Calculations on AgIn<sub>5</sub> (P4/mmm, #123) with HSE06 yield a lowest zone-center optical phonon frequency (negative if imaginary) of 15.45 cm⁻¹. Calculations on Rb<sub>6</sub>Te<sub>2</sub>SeS (P3, #143) with PET-MAD-S 1.6 (machine-learned potential) yield a lowest zone-center optical phonon frequency (negative if imaginary) of 49.70 cm⁻¹. With r2SCAN, we obtain for Ba<sub>2</sub>OPo (P4/nmm, #129) a lowest zone-center optical phonon frequency (negative if imaginary) of 31.50 cm⁻¹, an average electronic part of the relative permittivity of 5.311, a long-wavelength index of refraction (isotropic average) of 2.304 and a birefringence Δn (n<sub>e</sub> − n<sub>o</sub>) of -0.102. Calculations on Hf<sub>3</sub>SnO<sub>8</sub> (P-43m, #215) with PBEsol yield a lowest zone-center optical phonon frequency (negative if imaginary) of 113.1 cm⁻¹. With PBEsol, we obtain for TiSnSe<sub>2</sub>Te<sub>2</sub> (C2/m, #12) (lattice fixed to that of HfSnSe<sub>2</sub>Te<sub>2</sub>) a lowest zone-center optical phonon frequency (negative if imaginary) of 38.74 cm⁻¹. Calculations on NiSn (P63/mmc) (on the lattice of AuSn) with r2SCAN yield a lowest zone-center optical phonon frequency (negative if imaginary) of 45.94 cm⁻¹. With r2SCAN+D3(BJ), we obtain for potassium tellurate(VI) (I4/mmm, #139) a lowest zone-center optical phonon frequency (negative if imaginary) of 139.9 cm⁻¹, an average electronic part of the relative permittivity of 3.262, a long-wavelength index of refraction (isotropic average) of 1.806 and a birefringence Δn (n<sub>e</sub> − n<sub>o</sub>) of -0.119. Calculations on chalcopyrite MgSiAs2 (I-42d) (+5.4% shear strain between [001] and [100]) with r2SCAN yield a lowest zone-center optical phonon frequency (negative if imaginary) of 85.70 cm⁻¹, an average electronic part of the relative permittivity of 8.780 and a long-wavelength index of refraction (isotropic average) of 2.963. With SevenNet-l3i5 (machine-learned potential), we obtain for BaZrSe2 (P63/mmc) a lowest zone-center optical phonon frequency (negative if imaginary) of 50.11 cm⁻¹. Calculations on Ti<sub>2</sub>Au (I4/mcm, #140) with PET-OMat-S (machine-learned potential) yield a lowest zone-center optical phonon frequency (negative if imaginary) of 32.09 cm⁻¹. Calculations on Ba<sub>2</sub>AgO<sub>4</sub> (I4/mmm, #139) with HSE06 yield a lowest zone-center optical phonon frequency (negative if imaginary) of 85.94 cm⁻¹. With PBEsol, we obtain for CaMgAu<sub>2</sub>In<sub>2</sub> (P-3m1, #164) (lattice fixed to that of SrMgAu<sub>2</sub>In<sub>2</sub>) a lowest zone-center optical phonon frequency (negative if imaginary) of 26.32 cm⁻¹.